disodium trithiocarbonate (Na2CS3) [C2/c] was studied in r2SCAN+rVV10, where its density ρ equals 1.68 g/cc and its E_coh per atom equals 3.70 eV per atom. BaBe2Cl6 [C2] was studied in r2SCAN+rVV10, where its density ρ equals 3.01 g/cc and its E_coh per atom equals 4.11 eV per atom. Within DFT-r2SCAN, Li3Ag3In2 [R3m] is found to have a density ρ of 6.78 g/cc, a signed distance to the hull of all other phases (positive above) of 11 meV per atom, an E_coh per atom of 2.52 eV per atom and a DOS at the Fermi level of 0.30 per eV per atom. TlPbSeCl [P4/mmm] was studied in r2SCAN+rVV10, where its density ρ equals 7.23 g/cc, its signed distance to the hull of all other phases (positive above) equals 119 meV per atom and its E_coh per atom equals 3.19 eV per atom. Within DFT-r2SCAN, NaLiAu [Imma] is found to have a density ρ of 6.46 g/cc, a signed distance to the hull of all other phases (positive above) of 15 meV per atom, an E_coh per atom of 2.39 eV per atom and a DOS at the Fermi level of 0.30 per eV per atom. lanthanum orthoniobate (LaNbO4) [Cmc21] was studied in DFT-r2SCAN, where its density ρ equals 5.98 g/cc, its signed distance to the hull of all other phases (positive above) equals 33 meV per atom and its E_coh per atom equals 7.01 eV per atom. Experiment gives LaNbO4 (monoclinic, C2/c) a density of 5.906 g/cm³ (powder, X-ray density, XRD unit cell). Dy4B7N7Cl12 [P3] was studied in r2SCAN+rVV10, where its density ρ equals 3.49 g/cc and its signed distance to the hull of all other phases (positive above) equals 32 meV per atom. Nb3Ga2 [P4/mbm] was studied in DFT-r2SCAN, where its density ρ equals 8.30 g/cc, its signed distance to the hull of all other phases (positive above) equals -34 meV per atom, its E_coh per atom equals 5.44 eV per atom and its DOS at the Fermi level equals 0.37 per eV per atom. Within DFT-r2SCAN, niobium triselenide (NbSe3) [P21/m] is found to have a density ρ of 6.20 g/cc, a signed distance to the hull of all other phases (positive above) of 33 meV per atom, an E_coh per atom of 4.25 eV per atom and a DOS at the Fermi level of 0.29 per eV per atom. Experiment gives NbSe3 (monoclinic, Pm) a density of 6.406 g/cm³. Within DFT-r2SCAN, SnBi [P-3m1] is found to have a density ρ of 7.32 g/cc, an E_coh per atom of 2.72 eV per atom and a DOS at the Fermi level of 0.105 per eV per atom. Sn3Se2Br2 [P21/m] was studied in DFT-r2SCAN, where its density ρ equals 5.14 g/cc, its signed distance to the hull of all other phases (positive above) equals 24 meV per atom and its E_coh per atom equals 3.09 eV per atom. Within DFT-r2SCAN, ZrAl2Si [I4/mmm] is found to have a density ρ of 4.32 g/cc, a signed distance to the hull of all other phases (positive above) of 42 meV per atom, an E_coh per atom of 4.86 eV per atom and a DOS at the Fermi level of 0.42 per eV per atom. Within r2SCAN+rVV10, Ra2ZrSe4 [I4/mmm] is found to have a density ρ of 6.29 g/cc, a signed distance to the hull of all other phases (positive above) of -9 meV per atom and an E_coh per atom of 4.90 eV per atom. Within r2SCAN+rVV10, Li3BeTeCl3 [R3m] is found to have a density ρ of 2.73 g/cc, a signed distance to the hull of all other phases (positive above) of 153 meV per atom and an E_coh per atom of 3.46 eV per atom. Within DFT-r2SCAN, NaLiAuIn [F-43m] is found to have a density ρ of 7.43 g/cc, an E_coh per atom of 2.49 eV per atom and a DOS at the Fermi level of 0.336 per eV per atom. Within r2SCAN+rVV10, Tl4OCl2 [I-42m] is found to have a density ρ of 7.22 g/cc, a signed distance to the hull of all other phases (positive above) of 87 meV per atom and an E_coh per atom of 3.02 eV per atom. Within DFT-r2SCAN, Zr5F16 [P4/nnc] is found to have a density ρ of 5.18 g/cc, a signed distance to the hull of all other phases (positive above) of 71 meV per atom and an E_coh per atom of 5.81 eV per atom. CsKCdPb [P21/m] was studied in r2SCAN+rVV10, where its density ρ equals 4.91 g/cc and its E_coh per atom equals 1.79 eV per atom. CaAgBr3 [R-3c] was studied in r2SCAN+rVV10, where its density ρ equals 4.28 g/cc, its signed distance to the hull of all other phases (positive above) equals 44 meV per atom and its E_coh per atom equals 3.47 eV per atom. Within r2SCAN+rVV10, Cs3Au3Sb2 [R-3m] is found to have a density ρ of 7.13 g/cc, a signed distance to the hull of all other phases (positive above) of -38 meV per atom and an E_coh per atom of 2.97 eV per atom. Within DFT-r2SCAN, Sc2AsS [R-3m] is found to have a density ρ of 4.26 g/cc, a signed distance to the hull of all other phases (positive above) of 7 meV per atom and a DOS at the Fermi level of 0.38 per eV per atom. alpha-diplatinum silicide was studied in DFT-PBEsol, where its density ρ equals 15.14 g/cc and its DOS at the Fermi level equals 0.25 per eV per atom. Measurements on it find a density of 15.196 g/cm³ (α, ZrH2 type, at 34 at.% Si, X-ray density). Within DFT-r2SCAN, La4O5Br2 [P-4m2] is found to have a density ρ of 5.79 g/cc and an E_coh per atom of 6.37 eV per atom. Sb2SiS3F4 [R3] was studied in r2SCAN+rVV10, where its density ρ equals 3.48 g/cc and its E_coh per atom equals 4.09 eV per atom. Within rev-vdW-DF2, SnBrF3 [I4mm] is found to have a density ρ of 3.93 g/cc and a signed distance to the hull of all other phases (positive above) of 12 meV per atom. Cd6Nb6O19Se2 [I-42d] was studied in DFT-r2SCAN, where its density ρ equals 6.12 g/cc, its signed distance to the hull of all other phases (positive above) equals 32 meV per atom and its E_coh per atom equals 5.42 eV per atom. strontium niobium oxynitride (SrNbO2N) [Ima2] was studied in DFT-r2SCAN, where its density ρ equals 5.59 g/cc, its signed distance to the hull of all other phases (positive above) equals -38 meV per atom and its E_coh per atom equals 6.29 eV per atom. Within r2SCAN+D4, P-copper tungsten sulfide is found to have a density ρ of 4.80 g/cc and a signed distance to the hull of all other phases (positive above) of 36 meV per atom. LaRu2Si2 [I4/mmm] was studied in DFT-r2SCAN, where its density ρ equals 7.38 g/cc, its signed distance to the hull of all other phases (positive above) equals -106 meV per atom, its E_coh per atom equals 6.12 eV per atom and its DOS at the Fermi level equals 0.37 per eV per atom. GeAsSe [C2/m] was studied in r2SCAN+rVV10, where its density ρ equals 4.44 g/cc, its signed distance to the hull of all other phases (positive above) equals 58 meV per atom and its E_coh per atom equals 3.42 eV per atom. As measured, GeAsSe (Pnna) has a density of 5.03 g/cm³ (X-ray density, X-ray diffraction). LuGa3 [Pm-3m] was studied in DFT-r2SCAN, where its density ρ equals 8.84 g/cc, its signed distance to the hull of all other phases (positive above) equals -28 meV per atom, its E_coh per atom equals 3.71 eV per atom and its DOS at the Fermi level equals 0.41 per eV per atom. Zr3Re3Si2B [P-62m] was studied in DFT-PBEsol, where its density ρ equals 11.11 g/cc and its DOS at the Fermi level equals 0.58 per eV per atom.